[r²SCAN+SOC] PbGe7 (P-4m2): volume = 24.9 Å³ per atom
[MACE-MPA-0 (machine-learned potential)] HgSn4S5 (R-3m): volume = 24.2 Å³ per atom
[r2SCAN] Ta2VFeCo2 (C2/m): volume = 12.9 Å³ per atom
[AM05] YHfNi4Ga2 (P-6m2): volume = 14.8 Å³ per atom